crystal	case	functional	result
gas-phase formation of CrO2(SiHCl2)Cl and HCl from CrO2Cl2 and SiH2Cl2 by silylation	-	ωB97X-D3(BJ)	length of the newly formed H–Cl bond in the second product 1.28 Å; second-product Mayer bond order for the newly created H–Cl bond 0.99
the reactant complex of the gas-phase protolysis WO2Cl2 + PH3 → WO2(PH2)Cl + HCl	singlet	ωB97X-D3(BJ)	separation of the hydrogen and chlorine atoms between which the reaction forms a bond 3.21 Å; Mayer bond order for the hydrogen–chlorine bond established in the course of the reaction 0.00
reactant complex (RC) of the protolysis NiCl2(g) + PH3(g) → Ni(PH2)Cl(g) + HCl(g)	triplet	ωB97X-D3(BJ)	separation of the hydrogen and chlorine atoms between which the reaction forms a bond 3.63 Å; Mayer bond order for the hydrogen–chlorine bond established in the course of the reaction 0.00
reactant complex (RC) of the protolysis NiClI(g) + HI(g) → NiI2(g) + HCl(g)	triplet	ωB97X-D3(BJ)	separation of the hydrogen and chlorine atoms between which the reaction forms a bond 3.26 Å; Mayer bond order for the hydrogen–chlorine bond established in the course of the reaction 0.00